Q: What does hybrid DFT (HSE06) give for the (1 0 0) Nb4CrN5 surface (space group I4/m) (13.7 Å film) (remark: doubtful: it includes the strain energy of another functional's geometry)?
A: The surface energy per unit area is 2.07 J/m^2.

Q: What does AM05 give for neutral hydrogen at an interstitial site in YPt3Ni2 (space group P6/mmm) (36-atom cell)?
A: The electronic DOS in a window of about ±0.4 eV centered on the Fermi energy is 0.871 states/eV per atom.

Task: estimate the HISS+SOC result for the (010) surface of In2Au2Sn (space group P21/m) (9.4 Å film).
Answer: calculated E_gap 0.00 eV

Q: What does DFT-PBEsol give for ordered Ba0.5Ca0.5TiO3 (space group P4mm)?
A: The average volume per atom is 12.0 Å³/atom.